Calculated properties

Task: estimate the RPBE//rev-vdW-DF2 result for the reaction Mo(PhEt)2* → Mo(cyclo[C(CHCH3)CHCHCHCHCH])(PhEt)* + H* on Mo(110) precovered with 9.1 O per nm² (1.75 nm² cell, PhEt: ethylbenzene).
Answer: activation energy of the reverse reaction from the separately adsorbed products 1.40 eV